[PBEsol+DMFT at 600 K with a fixed double counting] FeCo7 (space group Im-3m, No. 229), double counting: fixed, bands: pbesol, kelvin: 600: DMFT magnetic-ion character of the band-edge states (lesser of the two edge values, 0 if there is no gap or a broad band defines it) = 0.00 %
[diffusion Monte Carlo on cohesion (with LDA's fixed nodes, against r2SCAN)] SiNCl (space group Pca21): DMC correction to E_coh = 0.06 eV per atom
[r²SCAN] Zr5Sn3Si (space group P63/mcm, No. 193): modulus of rigidity (G) = 79 GPa, Young's modulus of elasticity = 193 GPa
[r²SCAN] (102) Sr2ScF7 surface (space group P21/c, No. 14): γ_surf = 0.50 J/m²
[r2SCAN+U] MnFe2O4 (space group Imma, No. 74): theoretical density = 4.99 g cm⁻³, energy relative to competing phases = 30 meV atom⁻¹; vs experiment: MnFe2O4 (spinel, Fd-3m): density 5 g/cm³ (293 K)
[r²SCAN] zinc-blende AlP (space group F-43m): bulk modulus K = 90 GPa; vs experiment: bulk modulus 95 GPa
[r²SCAN] (021) Mn5Ir surface (space group Cmmm, No. 65): γ_surf = 1.97 J/m²
[r²SCAN] K2Ag3Pb2O6 (space group P-31m, No. 162): modulus of rigidity (G) = 19 GPa, Young's modulus of elasticity = 53 GPa
[DD-RSH-CAM with spin-orbit coupling] SiBrCl2 (space group C2/m): theoretical bandgap = 7.66 eV
[G₀W₀@r2SCAN (with r2SCAN's spin-orbit coupling added)] Y3ScO6 (space group Ia-3, No. 206): theoretical G0W0+SOC direct band gap = 5.90 eV, theoretical energy difference between the lowest direct and fundamental quasiparticle gaps (G₀W₀ including spin–orbit coupling) = 0.00 eV
[r²SCAN] Y3Ir2Si3 (space group Cmcm, No. 63): ΔEf = -1.07 eV per atom
[r²SCAN] ordered ScSe0.75S0.25 (space group Cmmm, No. 65): theoretical bandgap = 0.00 eV